Relaxed structures from a DFT study of Co at the coincidence interface of Mo(110) with Ru(0001)

They can include metastable forms and reference structures, such as a clean host or a free molecule. Learned potentials proposed many of the starting structures, and made any amorphous part.

A periodic cell (CoMo89Ru64, net moment 2 μB), relaxed in r2SCAN with the first 31 atoms held:
154
Lattice="-5.4571 -7.7175 0 11.8238 -2.5725 0 -0.0549 -0.0776 21.9907" pbc="T T T"
Ru -0.762 -8.306 18.39
Ru -5.352 -7.652 18.4
Ru 6.519 -7.525 18.443
Ru 1.784 -7.045 18.424
Ru 4.373 -6.079 18.427
Ru -0.421 -5.485 18.424
Ru 6.842 -4.699 18.4
Ru 9.372 -3.754 18.443
Ru 4.514 -3.25 18.439
Ru -0.374 -2.723 18.427
Ru 2.247 -1.646 18.439
Ru 4.053 -8.742 18.524
Ru -2.884 -6.584 18.488
Ru 9.046 -6.485 18.524
Ru 7.026 -2.016 18.488
Ru 2.083 -4.283 18.559
Mo -3.232 -7.916 20.695
Mo 2.267 -7.928 20.73
Mo 4.991 -7.882 20.741
Mo 7.729 -7.918 20.704
Mo -0.415 -7.815 20.73
Mo 1.317 -5.367 20.724
Mo 6.768 -5.431 20.709
Mo -1.415 -5.324 20.73
Mo 4.039 -5.251 20.724
Mo 9.545 -5.314 20.741
Mo 0.518 -2.761 20.724
Mo 5.887 -2.788 20.695
Mo 11.262 -2.821 20.709
Mo 3.181 -2.73 20.727
Mo 8.598 -2.744 20.704
Mo 1.41 -9.116 0.952
Mo 4.134 -9.122 0.96
Mo 6.862 -9.124 0.953
Mo -2.231 -6.542 0.951
Mo 0.507 -6.536 0.982
Mo 3.225 -6.535 0.967
Mo 5.954 -6.547 0.967
Mo 8.678 -6.547 0.959
Mo -0.402 -3.969 0.966
Mo 2.324 -3.963 0.972
Mo 5.052 -3.967 0.954
Mo 7.767 -3.977 0.954
Mo 10.5 -3.974 0.966
Mo 1.411 -1.39 0.954
Mo 4.145 -1.387 0.954
Mo -3.122 -7.827 3.186
Mo -0.393 -7.824 3.187
Mo 2.334 -7.827 3.189
Mo 5.058 -7.826 3.186
Mo 7.788 -7.83 3.182
Mo -1.306 -5.253 3.185
Mo 1.426 -5.253 3.193
Mo 4.153 -5.251 3.192
Mo 6.876 -5.257 3.18
Mo 9.608 -5.256 3.186
Mo 0.518 -2.68 3.186
Mo 3.246 -2.678 3.186
Mo 5.97 -2.681 3.189
Mo 8.694 -2.683 3.183
Mo 11.425 -2.685 3.178
Mo 1.443 -9.114 5.425
Mo 4.163 -9.11 5.412
Mo 6.895 -9.109 5.402
Mo -2.2 -6.539 5.413
Mo 0.53 -6.538 5.421
Mo 3.258 -6.534 5.427
Mo 5.982 -6.539 5.419
Mo 8.71 -6.541 5.402
Mo -0.378 -3.966 5.417
Mo 2.348 -3.961 5.429
Mo 5.078 -3.967 5.421
Mo 7.801 -3.966 5.415
Mo 10.532 -3.968 5.404
Mo 1.439 -1.394 5.412
Mo 4.172 -1.392 5.426
Mo -3.098 -7.822 7.644
Mo -0.368 -7.816 7.626
Mo 5.087 -7.829 7.643
Mo 7.824 -7.823 7.628
Mo 9.636 -5.257 7.619
Mo -1.281 -5.237 7.645
Mo 0.533 -2.662 7.647
Mo 8.747 -2.691 7.646
Mo 11.454 -2.675 7.618
Mo 2.371 -7.822 7.655
Mo 4.185 -5.251 7.655
Mo 6.916 -5.256 7.65
Mo 1.45 -5.241 7.652
Mo 3.278 -2.671 7.655
Mo 6.005 -2.682 7.66
Co 10.538 -3.964 9.646
Mo 6.89 -9.171 9.843
Mo 0.514 -6.573 9.84
Mo 1.484 -9.157 9.873
Mo 4.194 -9.11 9.896
Mo 6.053 -6.639 9.854
Mo -2.247 -6.524 9.862
Mo 3.294 -6.471 9.889
Mo 8.793 -6.474 9.871
Mo 2.353 -3.969 9.89
Mo 5.08 -3.996 9.887
Mo -0.311 -3.886 9.888
Mo 7.873 -3.948 9.868
Mo 1.461 -1.421 9.882
Mo 4.253 -1.306 9.862
Ru 8.062 -7.754 12.018
Ru 5.643 -8.855 12.146
Ru -3.911 -7.841 12.11
Ru -1.317 -6.821 12.148
Ru 1.125 -5.583 12.057
Ru 3.617 -4.573 12.143
Ru 6.154 -3.364 12.105
Ru 1.241 -2.901 12.12
Ru 8.579 -2.334 12.068
Ru 3.704 -1.919 12.145
Ru -0.905 -1.291 12.077
Ru 0.794 -8.311 12.15
Ru 3.335 -7.358 12.17
Ru 5.794 -6.011 12.186
Ru 8.336 -5.01 12.164
Ru -1.263 -4.097 12.159
Ru 6.34 -10.287 14.212
Ru -0.757 -8.267 14.236
Ru 6.544 -7.542 14.243
Ru 1.767 -7.065 14.238
Ru -2.96 -6.585 14.238
Ru -0.47 -5.48 14.235
Ru 9.318 -3.72 14.223
Ru 4.526 -3.267 14.249
Ru -0.307 -2.748 14.218
Ru 2.185 -1.62 14.247
Ru 4.053 -8.735 14.287
Ru 9.026 -6.471 14.28
Ru 4.262 -6 14.263
Ru 6.803 -4.803 14.256
Ru 2.029 -4.326 14.266
Ru 7.02 -2.061 14.251
Ru 5.644 -8.847 16.332
Ru 0.857 -8.359 16.334
Ru -3.853 -7.879 16.295
Ru 8.129 -7.754 16.317
Ru -1.375 -6.783 16.329
Ru 5.9 -6.094 16.34
Ru 1.13 -5.605 16.297
Ru 8.412 -5.01 16.337
Ru 3.612 -4.556 16.34
Ru -1.188 -4.063 16.339
Ru 10.909 -3.844 16.333
Ru 6.105 -3.34 16.301
Ru 1.286 -2.915 16.327
Ru 8.604 -2.304 16.316
Ru 3.792 -1.84 16.307
Ru 3.355 -7.287 16.353

A periodic cell (CoMo89Ru64, net moment 2 μB), relaxed in r2SCAN with the first 31 atoms held:
154
Lattice="-5.4571 -7.7175 0 11.8238 -2.5725 0 -0.0549 -0.0776 21.9907" pbc="T T T"
Ru -0.762 -8.306 18.39
Ru -5.352 -7.652 18.4
Ru 6.519 -7.525 18.443
Ru 1.784 -7.045 18.424
Ru 4.373 -6.079 18.427
Ru -0.421 -5.485 18.424
Ru 6.842 -4.699 18.4
Ru 9.372 -3.754 18.443
Ru 4.514 -3.25 18.439
Ru -0.374 -2.723 18.427
Ru 2.247 -1.646 18.439
Ru 4.053 -8.742 18.524
Ru -2.884 -6.584 18.488
Ru 9.046 -6.485 18.524
Ru 7.026 -2.016 18.488
Ru 2.083 -4.283 18.559
Mo -3.232 -7.916 20.695
Mo 2.267 -7.928 20.73
Mo 4.991 -7.882 20.741
Mo 7.729 -7.918 20.704
Mo -0.415 -7.815 20.73
Mo 1.317 -5.367 20.724
Mo 6.768 -5.431 20.709
Mo -1.415 -5.324 20.73
Mo 4.039 -5.251 20.724
Mo 9.545 -5.314 20.741
Mo 0.518 -2.761 20.724
Mo 5.887 -2.788 20.695
Mo 11.262 -2.821 20.709
Mo 3.181 -2.73 20.727
Mo 8.598 -2.744 20.704
Mo 1.385 -9.135 0.95
Mo -2.259 -6.559 0.949
Mo 4.108 -9.141 0.959
Mo 6.835 -9.142 0.955
Mo 0.479 -6.553 0.981
Mo 3.2 -6.554 0.968
Mo 5.928 -6.567 0.966
Mo 8.652 -6.565 0.959
Mo -0.429 -3.986 0.967
Mo 2.296 -3.98 0.971
Mo 5.025 -3.985 0.954
Mo 7.742 -3.996 0.955
Mo 10.472 -3.992 0.966
Mo 1.384 -1.408 0.955
Mo 4.119 -1.404 0.953
Mo -3.176 -7.863 3.186
Mo -0.445 -7.859 3.182
Mo 2.285 -7.865 3.184
Mo 5.01 -7.863 3.19
Mo 7.737 -7.866 3.186
Mo -1.36 -5.287 3.184
Mo 1.374 -5.288 3.19
Mo 4.104 -5.289 3.186
Mo 6.828 -5.294 3.181
Mo 9.558 -5.291 3.191
Mo 0.463 -2.714 3.187
Mo 3.194 -2.714 3.186
Mo 5.92 -2.718 3.186
Mo 8.646 -2.72 3.186
Mo 11.373 -2.721 3.18
Mo 1.362 -9.164 5.412
Mo 4.091 -9.165 5.415
Mo 6.822 -9.171 5.423
Mo -2.276 -6.591 5.412
Mo 0.455 -6.587 5.401
Mo 3.183 -6.588 5.419
Mo 5.909 -6.597 5.421
Mo 8.637 -6.591 5.415
Mo -0.454 -4.016 5.419
Mo 2.272 -4.018 5.409
Mo 5.005 -4.021 5.414
Mo 7.722 -4.018 5.422
Mo 10.453 -4.022 5.421
Mo 1.359 -1.442 5.415
Mo 4.093 -1.444 5.411
Mo -3.184 -7.912 7.65
Mo -0.466 -7.886 7.617
Mo 2.258 -7.895 7.643
Mo 4.982 -7.893 7.632
Mo 7.729 -7.903 7.646
Mo -1.378 -5.325 7.644
Mo 1.351 -5.321 7.632
Mo 6.808 -5.33 7.649
Mo 9.539 -5.328 7.63
Mo 3.171 -2.749 7.63
Mo 8.616 -2.743 7.647
Mo 4.078 -5.316 7.652
Mo 11.348 -2.753 7.651
Mo 0.448 -2.748 7.652
Mo 5.88 -2.741 7.651
Co 4.093 -1.444 9.653
Mo 0.383 -6.695 9.835
Mo 6.803 -9.216 9.853
Mo 4.075 -9.13 9.877
Mo -2.349 -6.669 9.892
Mo 5.902 -6.719 9.861
Mo 3.139 -6.552 9.866
Mo 8.673 -6.592 9.875
Mo 7.686 -4.054 9.854
Mo 10.343 -4.074 9.864
Mo -0.407 -4.047 9.864
Mo 2.269 -4.023 9.889
Mo 4.973 -4.031 9.885
Mo 1.36 -1.476 9.887
Mo 6.777 -1.542 9.891
Ru 8.094 -7.759 12.049
Ru 1.163 -5.581 12.023
Ru -3.853 -7.839 12.109
Ru 3.659 -4.562 12.124
Ru 6.162 -3.342 12.107
Ru 1.291 -2.889 12.124
Ru 8.625 -2.346 12.05
Ru 3.821 -1.817 12.062
Ru 5.666 -8.841 12.161
Ru 0.844 -8.266 12.152
Ru 3.433 -7.31 12.173
Ru -1.261 -6.774 12.152
Ru 5.887 -5.973 12.175
Ru 8.411 -4.996 12.162
Ru -1.226 -4.014 12.169
Ru -0.782 -1.254 12.177
Ru -0.72 -8.245 14.214
Ru 6.572 -7.528 14.249
Ru 1.82 -7.053 14.231
Ru -0.443 -5.452 14.231
Ru 9.348 -3.703 14.249
Ru 4.533 -3.228 14.216
Ru 2.257 -1.619 14.215
Ru 6.392 -10.243 14.259
Ru 4.074 -8.727 14.287
Ru -2.932 -6.571 14.251
Ru 9.052 -6.459 14.286
Ru 4.314 -5.973 14.256
Ru 6.849 -4.779 14.257
Ru 2.054 -4.323 14.256
Ru -0.256 -2.742 14.256
Ru 7.053 -2.055 14.251
Ru 5.653 -8.83 16.343
Ru 0.877 -8.347 16.326
Ru -3.819 -7.885 16.294
Ru 8.146 -7.747 16.326
Ru -1.35 -6.773 16.326
Ru 5.92 -6.077 16.337
Ru 1.15 -5.601 16.291
Ru 8.428 -5.005 16.343
Ru 3.632 -4.541 16.328
Ru 6.11 -3.33 16.292
Ru 1.321 -2.907 16.328
Ru 8.618 -2.292 16.327
Ru 3.815 -1.83 16.306
Ru -0.891 -1.262 16.337
Ru 3.374 -7.274 16.351
Ru -1.17 -4.061 16.35

A periodic cell (CoMo89Ru64, net moment 2.1 μB), relaxed in r2SCAN with the first 31 atoms held:
154
Lattice="-5.4571 -7.7175 0 11.8238 -2.5725 0 -0.0549 -0.0776 21.9907" pbc="T T T"
Ru -0.762 -8.306 18.39
Ru -5.352 -7.652 18.4
Ru 6.519 -7.525 18.443
Ru 1.784 -7.045 18.424
Ru 4.373 -6.079 18.427
Ru -0.421 -5.485 18.424
Ru 6.842 -4.699 18.4
Ru 9.372 -3.754 18.443
Ru 4.514 -3.25 18.439
Ru -0.374 -2.723 18.427
Ru 2.247 -1.646 18.439
Ru 4.053 -8.742 18.524
Ru -2.884 -6.584 18.488
Ru 9.046 -6.485 18.524
Ru 7.026 -2.016 18.488
Ru 2.083 -4.283 18.559
Mo -3.232 -7.916 20.695
Mo 2.267 -7.928 20.73
Mo 4.991 -7.882 20.741
Mo 7.729 -7.918 20.704
Mo -0.415 -7.815 20.73
Mo 1.317 -5.367 20.724
Mo 6.768 -5.431 20.709
Mo -1.415 -5.324 20.73
Mo 4.039 -5.251 20.724
Mo 9.545 -5.314 20.741
Mo 0.518 -2.761 20.724
Mo 5.887 -2.788 20.695
Mo 11.262 -2.821 20.709
Mo 3.181 -2.73 20.727
Mo 8.598 -2.744 20.704
Mo 1.399 -9.112 0.952
Mo 4.122 -9.118 0.961
Mo 6.851 -9.12 0.955
Mo -2.244 -6.536 0.952
Mo 0.495 -6.531 0.983
Mo 3.213 -6.53 0.967
Mo 5.944 -6.544 0.968
Mo 8.668 -6.542 0.959
Mo -0.413 -3.966 0.968
Mo 2.312 -3.957 0.973
Mo 5.04 -3.962 0.955
Mo 7.756 -3.971 0.955
Mo 10.487 -3.97 0.967
Mo 1.399 -1.386 0.956
Mo 4.133 -1.382 0.955
Mo -3.144 -7.821 3.19
Mo -0.417 -7.815 3.186
Mo 2.312 -7.819 3.189
Mo 5.036 -7.819 3.187
Mo 7.766 -7.823 3.187
Mo -1.329 -5.244 3.186
Mo 1.404 -5.244 3.196
Mo 4.133 -5.243 3.189
Mo 6.856 -5.249 3.18
Mo 9.588 -5.248 3.187
Mo 0.495 -2.67 3.188
Mo 3.223 -2.669 3.189
Mo 5.945 -2.672 3.191
Mo 8.674 -2.677 3.183
Mo 11.404 -2.677 3.183
Mo 1.402 -9.098 5.414
Mo 4.136 -9.1 5.413
Mo 6.862 -9.103 5.412
Mo -2.233 -6.528 5.418
Mo 0.496 -6.525 5.419
Mo 3.23 -6.526 5.428
Mo 5.953 -6.528 5.419
Mo 8.684 -6.526 5.405
Mo -0.409 -3.952 5.422
Mo 2.319 -3.952 5.426
Mo 5.043 -3.954 5.419
Mo 7.767 -3.954 5.413
Mo 10.497 -3.961 5.41
Mo 1.403 -1.38 5.422
Mo 4.13 -1.375 5.434
Mo -0.412 -7.803 7.629
Mo 2.325 -7.808 7.644
Mo 5.062 -7.822 7.637
Mo 7.786 -7.804 7.632
Mo -1.323 -5.229 7.644
Mo 1.411 -5.227 7.645
Mo 6.867 -5.247 7.64
Mo 9.597 -5.233 7.626
Mo 8.677 -2.66 7.627
Mo -3.163 -7.795 7.669
Mo 4.145 -5.238 7.658
Mo 0.499 -2.658 7.651
Mo 3.228 -2.655 7.66
Mo 5.955 -2.665 7.653
Mo 11.409 -2.664 7.655
Co 6.893 -9.112 9.782
Mo 0.478 -6.558 9.835
Mo 7.767 -3.96 9.839
Mo 1.434 -9.143 9.876
Mo 4.16 -9.047 9.863
Mo 6.006 -6.676 9.862
Mo -2.309 -6.527 9.882
Mo 3.252 -6.462 9.874
Mo 8.722 -6.503 9.861
Mo 2.318 -3.955 9.898
Mo 5.029 -3.969 9.891
Mo -0.359 -3.91 9.876
Mo 10.431 -3.909 9.853
Mo 1.385 -1.395 9.903
Mo 4.189 -1.281 9.857
Ru 8.074 -7.765 12.01
Ru 1.154 -5.591 12.045
Ru 8.634 -2.366 12.025
Ru 5.672 -8.892 12.09
Ru -3.897 -7.831 12.076
Ru -1.299 -6.828 12.134
Ru 3.637 -4.588 12.142
Ru 6.177 -3.365 12.103
Ru 1.269 -2.924 12.143
Ru 0.805 -8.315 12.152
Ru 3.361 -7.358 12.163
Ru 5.835 -6.006 12.163
Ru 8.371 -5.008 12.153
Ru -1.246 -4.097 12.162
Ru 3.739 -1.937 12.15
Ru -0.81 -1.33 12.201
Ru 6.376 -10.264 14.239
Ru -0.743 -8.274 14.231
Ru 6.549 -7.559 14.228
Ru 1.788 -7.071 14.232
Ru -2.946 -6.594 14.239
Ru -0.453 -5.49 14.233
Ru 9.33 -3.728 14.241
Ru 7.045 -2.068 14.242
Ru 2.202 -1.619 14.24
Ru 4.084 -8.751 14.256
Ru 9.029 -6.482 14.264
Ru 4.287 -6.008 14.256
Ru 6.83 -4.805 14.253
Ru 2.048 -4.335 14.273
Ru 4.546 -3.278 14.253
Ru -0.276 -2.787 14.266
Ru 5.648 -8.844 16.336
Ru 0.868 -8.364 16.329
Ru -3.837 -7.883 16.299
Ru 8.134 -7.758 16.311
Ru 3.367 -7.297 16.347
Ru -1.364 -6.787 16.326
Ru 5.912 -6.098 16.333
Ru 1.141 -5.613 16.297
Ru 8.42 -5.021 16.339
Ru 3.625 -4.563 16.338
Ru -1.189 -4.078 16.349
Ru 10.92 -3.846 16.334
Ru 6.12 -3.341 16.301
Ru 1.305 -2.922 16.337
Ru 8.616 -2.301 16.312
Ru 3.802 -1.844 16.306

A periodic cell (CoMo89Ru64, net moment 2.3 μB), relaxed in r2SCAN with the first 31 atoms held:
154
Lattice="-5.4571 -7.7175 0 11.8238 -2.5725 0 -0.0549 -0.0776 21.9907" pbc="T T T"
Ru -0.762 -8.306 18.39
Ru -5.352 -7.652 18.4
Ru 6.519 -7.525 18.443
Ru 1.784 -7.045 18.424
Ru 4.373 -6.079 18.427
Ru -0.421 -5.485 18.424
Ru 6.842 -4.699 18.4
Ru 9.372 -3.754 18.443
Ru 4.514 -3.25 18.439
Ru -0.374 -2.723 18.427
Ru 2.247 -1.646 18.439
Ru 4.053 -8.742 18.524
Ru -2.884 -6.584 18.488
Ru 9.046 -6.485 18.524
Ru 7.026 -2.016 18.488
Ru 2.083 -4.283 18.559
Mo -3.232 -7.916 20.695
Mo 2.267 -7.928 20.73
Mo 4.991 -7.882 20.741
Mo 7.729 -7.918 20.704
Mo -0.415 -7.815 20.73
Mo 1.317 -5.367 20.724
Mo 6.768 -5.431 20.709
Mo -1.415 -5.324 20.73
Mo 4.039 -5.251 20.724
Mo 9.545 -5.314 20.741
Mo 0.518 -2.761 20.724
Mo 5.887 -2.788 20.695
Mo 11.262 -2.821 20.709
Mo 3.181 -2.73 20.727
Mo 8.598 -2.744 20.704
Mo -2.248 -6.544 0.949
Mo 1.395 -9.119 0.951
Mo 4.117 -9.125 0.96
Mo 6.845 -9.126 0.955
Mo 5.938 -6.551 0.966
Mo 8.663 -6.55 0.96
Mo 0.49 -6.538 0.982
Mo 3.21 -6.538 0.967
Mo -0.418 -3.971 0.966
Mo 2.307 -3.965 0.972
Mo 5.036 -3.97 0.954
Mo 7.752 -3.98 0.954
Mo 10.484 -3.977 0.966
Mo 1.395 -1.392 0.954
Mo 4.13 -1.39 0.954
Mo -3.153 -7.834 3.187
Mo -0.424 -7.829 3.183
Mo 2.303 -7.833 3.188
Mo 5.027 -7.833 3.19
Mo 7.757 -7.838 3.182
Mo -1.337 -5.258 3.186
Mo 1.396 -5.258 3.191
Mo 4.123 -5.256 3.189
Mo 6.847 -5.263 3.18
Mo 9.577 -5.261 3.185
Mo 0.486 -2.684 3.189
Mo 3.215 -2.682 3.185
Mo 5.939 -2.686 3.19
Mo 8.666 -2.69 3.185
Mo 11.394 -2.691 3.179
Mo 1.393 -9.12 5.417
Mo 4.119 -9.119 5.412
Mo 6.848 -9.124 5.414
Mo -2.247 -6.551 5.404
Mo 0.484 -6.545 5.418
Mo 3.207 -6.539 5.428
Mo 5.936 -6.549 5.416
Mo 8.668 -6.547 5.41
Mo -0.421 -3.972 5.412
Mo 2.306 -3.97 5.426
Mo 5.031 -3.974 5.416
Mo 7.758 -3.977 5.419
Mo 10.487 -3.978 5.417
Mo 1.395 -1.397 5.407
Mo 4.124 -1.399 5.425
Mo -3.157 -7.838 7.647
Mo -0.426 -7.825 7.626
Mo 2.305 -7.83 7.648
Mo 5.026 -7.841 7.631
Mo 7.761 -7.845 7.628
Mo -1.334 -5.259 7.64
Mo 6.845 -5.273 7.638
Mo 9.588 -5.281 7.626
Mo 0.487 -2.676 7.649
Mo 8.667 -2.694 7.643
Mo 11.386 -2.7 7.64
Mo 4.121 -5.259 7.657
Mo 1.374 -5.237 7.657
Mo 3.214 -2.682 7.654
Mo 5.934 -2.686 7.652
Co -0.372 -3.961 9.744
Mo 6.847 -9.154 9.842
Mo 0.447 -6.563 9.847
Mo 8.714 -6.522 9.849
Mo 7.747 -3.992 9.837
Mo 1.415 -9.173 9.873
Mo 4.132 -9.087 9.873
Mo 5.968 -6.652 9.864
Mo -2.287 -6.516 9.871
Mo 3.206 -6.487 9.873
Mo 10.391 -4.058 9.875
Mo 2.279 -3.998 9.902
Mo 5.012 -3.987 9.886
Mo 1.369 -1.454 9.879
Mo 4.178 -1.301 9.857
Ru 8.085 -7.753 12.02
Ru 8.627 -2.358 12.041
Ru 0.81 -8.306 12.149
Ru -3.881 -7.837 12.111
Ru -1.293 -6.823 12.149
Ru 1.164 -5.614 12.052
Ru 3.642 -4.585 12.129
Ru -1.218 -4.061 12.091
Ru 6.176 -3.366 12.106
Ru 1.248 -2.902 12.103
Ru 5.67 -8.863 12.153
Ru 3.381 -7.35 12.169
Ru 5.85 -5.997 12.192
Ru 8.394 -5.007 12.15
Ru 3.753 -1.921 12.156
Ru -0.816 -1.267 12.202
Ru -0.736 -8.27 14.234
Ru 6.566 -7.538 14.245
Ru 1.795 -7.07 14.231
Ru -2.938 -6.588 14.235
Ru -0.455 -5.466 14.207
Ru -2.756 -3.906 14.246
Ru -0.278 -2.774 14.239
Ru 7.046 -2.066 14.246
Ru 2.208 -1.633 14.239
Ru 6.383 -10.255 14.262
Ru 4.07 -8.741 14.286
Ru 4.291 -5.998 14.259
Ru 6.84 -4.799 14.254
Ru 2.045 -4.33 14.263
Ru 9.334 -3.715 14.252
Ru 4.546 -3.274 14.253
Ru 5.65 -8.836 16.342
Ru 0.87 -8.36 16.329
Ru -3.827 -7.884 16.302
Ru 8.147 -7.748 16.31
Ru -1.358 -6.778 16.322
Ru 5.915 -6.089 16.339
Ru 1.137 -5.61 16.288
Ru 8.425 -5.022 16.336
Ru 3.623 -4.559 16.335
Ru -1.178 -4.073 16.346
Ru 6.119 -3.34 16.302
Ru 1.303 -2.918 16.331
Ru 8.613 -2.3 16.324
Ru 3.803 -1.843 16.308
Ru -0.899 -1.272 16.335
Ru 3.367 -7.287 16.351

A periodic cell (CoMo89Ru64, net moment 2.3 μB), relaxed in r2SCAN with the first 31 atoms held:
154
Lattice="-5.4571 -7.7175 0 11.8238 -2.5725 0 -0.0549 -0.0776 21.9907" pbc="T T T"
Ru -0.762 -8.306 18.39
Ru -5.352 -7.652 18.4
Ru 6.519 -7.525 18.443
Ru 1.784 -7.045 18.424
Ru 4.373 -6.079 18.427
Ru -0.421 -5.485 18.424
Ru 6.842 -4.699 18.4
Ru 9.372 -3.754 18.443
Ru 4.514 -3.25 18.439
Ru -0.374 -2.723 18.427
Ru 2.247 -1.646 18.439
Ru 4.053 -8.742 18.524
Ru -2.884 -6.584 18.488
Ru 9.046 -6.485 18.524
Ru 7.026 -2.016 18.488
Ru 2.083 -4.283 18.559
Mo -3.232 -7.916 20.695
Mo 2.267 -7.928 20.73
Mo 4.991 -7.882 20.741
Mo 7.729 -7.918 20.704
Mo -0.415 -7.815 20.73
Mo 1.317 -5.367 20.724
Mo 6.768 -5.431 20.709
Mo -1.415 -5.324 20.73
Mo 4.039 -5.251 20.724
Mo 9.545 -5.314 20.741
Mo 0.518 -2.761 20.724
Mo 5.887 -2.788 20.695
Mo 11.262 -2.821 20.709
Mo 3.181 -2.73 20.727
Mo 8.598 -2.744 20.704
Mo 1.393 -9.122 0.952
Mo 4.117 -9.127 0.96
Mo 6.844 -9.129 0.955
Mo 5.937 -6.554 0.967
Mo 8.661 -6.552 0.96
Mo -2.25 -6.546 0.951
Mo 0.488 -6.541 0.982
Mo 3.208 -6.54 0.968
Mo -0.42 -3.975 0.967
Mo 2.305 -3.967 0.971
Mo 5.035 -3.973 0.954
Mo 7.751 -3.983 0.955
Mo 10.482 -3.979 0.967
Mo 1.392 -1.395 0.955
Mo 4.127 -1.393 0.954
Mo -3.156 -7.838 3.187
Mo -0.426 -7.832 3.185
Mo 2.302 -7.838 3.185
Mo 5.024 -7.838 3.188
Mo 7.755 -7.841 3.185
Mo -1.342 -5.262 3.184
Mo 1.392 -5.262 3.194
Mo 4.12 -5.26 3.188
Mo 6.845 -5.269 3.183
Mo 9.576 -5.267 3.188
Mo 0.484 -2.689 3.19
Mo 3.213 -2.686 3.184
Mo 5.936 -2.69 3.187
Mo 8.663 -2.695 3.185
Mo 11.39 -2.696 3.182
Mo 1.387 -9.126 5.416
Mo 4.111 -9.123 5.42
Mo 6.844 -9.13 5.412
Mo -2.247 -6.555 5.416
Mo 0.48 -6.551 5.411
Mo 5.933 -6.556 5.416
Mo 8.67 -6.559 5.42
Mo 3.206 -6.548 5.422
Mo -0.425 -3.979 5.421
Mo 2.303 -3.975 5.42
Mo 5.027 -3.981 5.417
Mo 7.751 -3.983 5.412
Mo 10.483 -3.985 5.418
Mo 1.388 -1.407 5.417
Mo 4.116 -1.409 5.413
Mo -3.158 -7.844 7.648
Mo -0.423 -7.836 7.632
Mo 5.02 -7.847 7.629
Mo 7.752 -7.849 7.633
Mo 1.39 -5.263 7.649
Mo 6.839 -5.28 7.639
Mo 9.571 -5.277 7.627
Mo 5.933 -2.694 7.648
Mo 8.657 -2.702 7.634
Mo 11.385 -2.707 7.641
Mo 2.281 -7.823 7.658
Mo -1.319 -5.279 7.659
Mo 4.117 -5.267 7.655
Mo 0.482 -2.695 7.656
Mo 3.218 -2.681 7.654
Mo 6.833 -9.163 9.849
Co 0.444 -6.605 9.794
Mo 7.727 -4.004 9.847
Mo 1.416 -9.186 9.869
Mo 4.116 -9.088 9.867
Mo 5.943 -6.663 9.864
Mo -2.316 -6.552 9.865
Mo 3.18 -6.502 9.861
Mo 8.7 -6.539 9.867
Mo -0.372 -3.994 9.86
Mo 2.291 -3.995 9.88
Mo 5.003 -3.998 9.886
Mo 10.381 -4.018 9.865
Mo 1.384 -1.437 9.887
Mo 4.211 -1.272 9.861
Ru 8.081 -7.764 12.032
Ru 1.153 -5.596 12.026
Ru 8.624 -2.359 12.034
Ru 0.827 -8.295 12.112
Ru -3.877 -7.843 12.114
Ru -1.284 -6.802 12.111
Ru 3.64 -4.594 12.13
Ru 6.168 -3.368 12.11
Ru 1.268 -2.916 12.128
Ru 5.667 -8.866 12.161
Ru 3.395 -7.334 12.166
Ru 5.866 -5.991 12.188
Ru 8.386 -5.004 12.159
Ru -1.235 -4.058 12.162
Ru 3.751 -1.916 12.155
Ru -0.794 -1.279 12.188
Ru -0.729 -8.258 14.213
Ru 6.564 -7.541 14.247
Ru 1.794 -7.068 14.22
Ru -2.928 -6.584 14.229
Ru -0.449 -5.481 14.219
Ru 2.04 -4.343 14.241
Ru 9.339 -3.715 14.247
Ru 4.542 -3.273 14.248
Ru 7.039 -2.057 14.229
Ru 2.211 -1.626 14.248
Ru 6.383 -10.258 14.264
Ru 4.069 -8.739 14.285
Ru 9.042 -6.467 14.284
Ru 4.299 -5.997 14.258
Ru 6.839 -4.794 14.262
Ru -0.272 -2.763 14.258
Ru 5.648 -8.836 16.342
Ru 0.869 -8.357 16.324
Ru -3.825 -7.88 16.3
Ru 8.142 -7.756 16.319
Ru 3.366 -7.285 16.345
Ru -1.356 -6.784 16.323
Ru 5.915 -6.088 16.342
Ru 1.142 -5.611 16.288
Ru 8.424 -5.012 16.342
Ru 3.619 -4.557 16.331
Ru -1.177 -4.072 16.344
Ru 10.924 -3.842 16.342
Ru 6.117 -3.335 16.298
Ru 1.31 -2.925 16.331
Ru 8.61 -2.3 16.32
Ru 3.81 -1.837 16.303
